Calculated properties

According to HSE06, chalcopyrite zinc silicon nitride has a computed direct gap E_g,dir of 4.768 eV.